Simulation summary

Task: estimate the rev-vdW-DF2//r²SCAN+rVV10 result for the removal of one surface atom as MoF4(g) on clean Mo(110) surface after uptake of 10.7 F atoms/nm² (lateral cell area of 0.84 nm²) (remark: not checked against measurements; an upper bound).
Answer: energy cost of removal at the easiest site found, with any ligands abstracted from the surface 6.17 eV

Q: What does r²SCAN+rVV10 give for the removal of one surface atom as Al(g) on clean Al(110) surface after uptake of 4.4 N atoms/nm² (lateral cell area of 0.90 nm²) (remark: not checked against measurements; a rebuilt layer, which a real surface needn't reach; an upper bound)?
A: The energy cost of removal at the easiest site found, with any ligands abstracted from the surface is 4.03 eV.

Q: What does rev-vdW-DF2//r²SCAN+rVV10 give for the removal of one surface atom as TiO(g) on initially bare TiN(100), after adsorbing 1.4 O per nm² (0.71 nm² cell) (remark: not checked against measurements; a rebuilt layer, which a real surface needn't reach; an upper bound)?
A: The energy cost of removal at the easiest site found, with any ligands abstracted from the surface is 7.20 eV.

Q: What does rev-vdW-DF2//r²SCAN+rVV10 give for the removal of one surface atom as GeCl(g) on Cl/Si0.5Ge0.5(100)-(2×1) (one Cl per dimer atom) + 13.1 O(ads) per nm² (lateral cell area of 1.23 nm²) (remark: not checked against measurements; a rebuilt layer, which a real surface needn't reach; an upper bound; one random arrangement of the alloy)?
A: The energy cost of removal at the easiest site found, with any ligands abstracted from the surface is 4.78 eV.

Q: What does RPBE//r²SCAN+rVV10 give for the removal of one surface atom as H2O(g) on restructured a-SiO2 with OH groups after adsorption of 1.4 HCl molecules per nm² (lateral cell area of 1.45 nm²) (remark: not checked against measurements; a rebuilt layer, which a real surface needn't reach; an upper bound; one patch of a glass that a learned potential made)?
A: The energy cost of removal at the easiest site found, with any ligands abstracted from the surface is 0.33 eV.

Q: What does RPBE//r²SCAN+rVV10 give for the removal of one surface atom as CuCl(g) on initially bare Cu(100), after adsorbing 1.0 Cl per nm² (1.01 nm² cell) (remark: not checked against measurements; an upper bound)?
A: The energy cost of removal at the easiest site found, with any ligands abstracted from the surface is 2.84 eV.

Q: What does HSE06//r²SCAN+rVV10 give for the removal of one surface atom as SiH2(g) on Si(100)-(2×1), with one H on each dimer atom, after adsorbing 1.7 HCl per nm² (1.18 nm² cell) (remark: not checked against measurements; a rebuilt layer, which a real surface needn't reach; an upper bound)?
A: The energy cost of removal at the easiest site found, with any ligands abstracted from the surface is 4.57 eV.

Task: estimate the rev-vdW-DF2//r²SCAN+rVV10 result for the removal of one surface atom as SiH(g) on 4H-SiC(0001), with one H on each top Si atom, after adsorbing 24.4 O per nm² (0.98 nm² cell) (remark: not checked against measurements; a rebuilt layer, which a real surface needn't reach; an upper bound; on the hexagonally stacked one of this polytype's two terraces).
Answer: energy cost of removal at the easiest site found, with any ligands abstracted from the surface 10.43 eV

Q: What does rev-vdW-DF2//r²SCAN+rVV10 give for the removal of one surface atom as AlF3(g) on AlN(10-10), with one OH on each top Al and one H on each top N, after adsorbing 4.3 HF per nm² (lateral cell area of 0.93 nm²) (remark: not checked against measurements; a rebuilt layer, which a real surface needn't reach; an upper bound; the starting surface has a lower form)?
A: The energy cost of removal at the easiest site found, with any ligands abstracted from the surface is 3.85 eV.

Task: estimate the r²SCAN+rVV10 result for the removal of one surface atom as H2O(g) on hydroxylated monoclinic HfO2(-111) (2.3 terminal + 2.3 bridging OH nm⁻²) after adsorbing 0.8 HF nm⁻² (lateral cell area of 1.31 nm²) (remark: not checked against measurements; an upper bound).
Answer: energy cost of removal at the easiest site found, with any ligands abstracted from the surface 1.49 eV

Q: What does RPBE//r²SCAN+rVV10 give for the removal of one surface atom as SiCl4(g) on originally adsorbate-free β-Si3N4(10-10) with 4.5 × 10¹⁴ N atoms/cm² each replaced by 3 Cl (lateral cell area of 1.32 nm²) (remark: not checked against measurements; a rebuilt layer, which a real surface needn't reach; an upper bound)?
A: The energy cost of removal at the easiest site found, with any ligands abstracted from the surface is 2.97 eV.

Task: estimate the r²SCAN+rVV10 result for the removal of one surface atom as AgCl(g) on initially bare Ag(100), after adsorbing 18.1 Cl per nm² (1.33 nm² cell) (remark: not checked against measurements; a rebuilt layer, which a real surface needn't reach; an upper bound).
Answer: energy cost of removal at the easiest site found, with any ligands abstracted from the surface 3.16 eV

Task: estimate the rev-vdW-DF2//r²SCAN+rVV10 result for the removal of one surface atom as H2O(g) on initially bare wurtzite ZnO(10-10), after adsorbing 4.5 H per nm² (1.34 nm² cell) (remark: not checked against measurements; an upper bound).
Answer: energy cost of removal at the easiest site found, with any ligands abstracted from the surface 1.24 eV

Q: What does RPBE//r²SCAN+rVV10 give for the removal of one surface atom as W(g) on clean W(110) surface after uptake of 4.7 H atoms/nm² (lateral cell area of 0.85 nm²) (remark: not checked against measurements; an upper bound)?
A: The energy cost of removal at the easiest site found, with any ligands abstracted from the surface is 9.05 eV.

Task: estimate the RPBE//r²SCAN+rVV10 result for the removal of one surface atom as RuI4(g) on I/RuAl(110) with 8.0 I atoms nm⁻² adsorbed on the originally clean surface (lateral cell area of 1.00 nm²) (remark: not checked against measurements; an upper bound; r2SCAN+rVV10's magnetism here may be an artefact).
Answer: energy cost of removal at the easiest site found, with any ligands abstracted from the surface 2.34 eV

Q: What does rev-vdW-DF2//r²SCAN+rVV10 give for the removal of one surface atom as InCl3(g) on hydroxylated bixbyite In2O3(111) (3.4 bridging OH/nm²) after adsorption of 3.4 HCl/nm² (lateral cell area of 1.78 nm²) (remark: not checked against measurements; a rebuilt layer, which a real surface needn't reach; an upper bound)?
A: The energy cost of removal at the easiest site found, with any ligands abstracted from the surface is 3.47 eV.

Task: estimate the r²SCAN+rVV10 result for the removal of one surface atom as Ir(g) on clean Ir(111) surface after uptake of 11.8 S atoms/nm² (lateral cell area of 0.76 nm²) (remark: not checked against measurements; a rebuilt layer, which a real surface needn't reach; an upper bound).
Answer: energy cost of removal at the easiest site found, with any ligands abstracted from the surface 8.51 eV

Task: estimate the rev-vdW-DF2//r²SCAN+rVV10 result for the removal of one surface atom as PtCl2(g) on initially bare Pt(110), after adsorbing 18.4 Cl per nm² (0.87 nm² cell) (remark: not checked against measurements; a rebuilt layer, which a real surface needn't reach; an upper bound).
Answer: energy cost of removal at the easiest site found, with any ligands abstracted from the surface 3.19 eV

Q: What does HSE06//r²SCAN+rVV10 give for the removal of one surface atom as MoF6(g) on monolayer MoS2 with 5.7 F per nm² adsorbed (lateral cell area of 1.40 nm²) (remark: not checked against measurements; a rebuilt layer, which a real surface needn't reach; an upper bound)?
A: The energy cost of removal at the easiest site found, with any ligands abstracted from the surface is -1.64 eV.

Q: What does r²SCAN+rVV10 give for the removal of one surface atom as ZrBr4(g) on initially bare monoclinic ZrO2(-111), after replacing 3.0 O per nm² by 2 Br each (1.33 nm² cell) (remark: not checked against measurements; an upper bound)?
A: The energy cost of removal at the easiest site found, with any ligands abstracted from the surface is 5.92 eV.

Q: What does rev-vdW-DF2//r²SCAN+rVV10 give for the removal of one surface atom as InCl3(g) on initially bare InP(110) surface at HCl coverage of 8.2 nm⁻² (lateral cell area of 1.47 nm²) (remark: not checked against measurements; a rebuilt layer, which a real surface needn't reach; an upper bound)?
A: The energy cost of removal at the easiest site found, with any ligands abstracted from the surface is 2.04 eV.

Task: estimate the r²SCAN+rVV10 result for the removal of one surface atom as TiCl4(g) on HCl-adsorbed rutile TiO2(110) (surface density 5.2 HCl nm⁻², no preadsorbed species) (lateral cell area of 1.15 nm²) (remark: not checked against measurements; a rebuilt layer, which a real surface needn't reach; an upper bound; sensitive to the slab's thickness).
Answer: energy cost of removal at the easiest site found, with any ligands abstracted from the surface 4.18 eV

Task: estimate the HSE06//r²SCAN+rVV10 result for the removal of one surface atom as TaF5(g) on restructured a-Ta2O5 with OH groups after adsorption of 6.3 HF molecules per nm² (lateral cell area of 1.27 nm²) (remark: not checked against measurements; a rebuilt layer, which a real surface needn't reach; an upper bound; one patch of a glass that a learned potential made).
Answer: energy cost of removal at the easiest site found, with any ligands abstracted from the surface 5.05 eV

Task: estimate the r²SCAN+rVV10 result for the removal of one surface atom as Ni(g) on clean Ni(111) surface after uptake of 1.6 H atoms/nm² (lateral cell area of 0.62 nm²) (remark: not checked against measurements; an upper bound; its electronic state is in doubt).
Answer: energy cost of removal at the easiest site found, with any ligands abstracted from the surface 6.16 eV

Q: What does r²SCAN+rVV10 give for the removal of one surface atom as AlF3(g) on fluorinated α-Al2O3(0001), with 15.3 bridging F per nm², after replacing 2.9 O per nm² by 2 F each (lateral cell area of 1.37 nm²) (remark: not checked against measurements; a rebuilt layer, which a real surface needn't reach; an upper bound)?
A: The energy cost of removal at the easiest site found, with any ligands abstracted from the surface is 2.94 eV.

Q: What does RPBE//r²SCAN+rVV10 give for the removal of one surface atom as SnF4(g) on fluorinated rutile SnO2(110), with 4.7 terminal F and 4.7 bridging F per nm², after adsorbing 0.8 HF per nm² (1.29 nm² cell) (remark: not checked against measurements; an upper bound; sensitive to the slab's thickness)?
A: The energy cost of removal at the easiest site found, with any ligands abstracted from the surface is 2.89 eV.

Q: What does rev-vdW-DF2//r²SCAN+rVV10 give for the removal of one surface atom as CH2(g) on clean C(100)-(2×1) surface of diamond, with symmetric dimers, after uptake of 2.0 H atoms/nm² (lateral cell area of 1.01 nm²) (remark: not checked against measurements; an upper bound; its electronic state is in doubt; r2SCAN+rVV10's magnetism here may be an artefact)?
A: The energy cost of removal at the easiest site found, with any ligands abstracted from the surface is 10.71 eV.

Task: estimate the rev-vdW-DF2//r²SCAN+rVV10 result for the removal of one surface atom as YF3(g) on initially bare bixbyite Y2O3(111), after adsorbing 4.6 HF per nm² (1.94 nm² cell) (remark: not checked against measurements; a rebuilt layer, which a real surface needn't reach; an upper bound).
Answer: energy cost of removal at the easiest site found, with any ligands abstracted from the surface 6.52 eV

Q: What does r²SCAN+rVV10 give for the removal of one surface atom as GeH(g) on Ge(100) slab with H surface coverage of 6.3 atoms per square nanometre, built from the bare p(2×2) surface with buckled dimers (lateral cell area of 1.28 nm²) (remark: not checked against measurements; an upper bound)?
A: The energy cost of removal at the easiest site found, with any ligands abstracted from the surface is 5.78 eV.

Task: estimate the r²SCAN+rVV10 result for the removal of one surface atom as Ru(g) on clean Ru(0001) surface after uptake of 11.9 O atoms/nm² (lateral cell area of 0.76 nm²) (remark: not checked against measurements; an upper bound).
Answer: energy cost of removal at the easiest site found, with any ligands abstracted from the surface 8.48 eV

Task: estimate the rev-vdW-DF2//r²SCAN+rVV10 result for the removal of one surface atom as InCl3(g) on amorphous InGaZnO4 with 6.0 oxygen atoms per nm² of its clean surface exchanged for chlorine at 2 Cl per O (lateral cell area of 1.16 nm²) (remark: not checked against measurements; a rebuilt layer, which a real surface needn't reach; an upper bound; one patch of a glass that a learned potential made).
Answer: energy cost of removal at the easiest site found, with any ligands abstracted from the surface 0.96 eV

Q: What does HSE06//r²SCAN+rVV10 give for the removal of one surface atom as MgF2(g) on initially bare MgO(100) surface at HF coverage of 17.0 nm⁻² (lateral cell area of 1.41 nm²) (remark: not checked against measurements; a rebuilt layer, which a real surface needn't reach; an upper bound)?
A: The energy cost of removal at the easiest site found, with any ligands abstracted from the surface is 3.39 eV.